the reactant complex of the gas-phase reaction Hf(MeCp)2(CH3)2 + SiF(OH)(OSiH3)2 → Hf(OSiF(OSiH3)2)(MeCp)2(CH3) + CH4, singlet; second reactant: a molecular model of a silanol beside a fluoride; surface modeled: silica by PBE0-D3(BJ)//ωB97X-D3(BJ) (remark: not checked against measurements) → H$_{rel}$ (298 K, separated reactants as zero) -31.4 kJ/mol
InP [F$\bar{4}$3m, cubic], periodically ordered alloy containing 1 Cd_In per 8 In lattice sites, In$_{7}$CdP$_{8}$ (F$\bar{4}$3m), uncharged cell by PBEsol → average lattice constant a (per host unit cell) 5.868 angstrom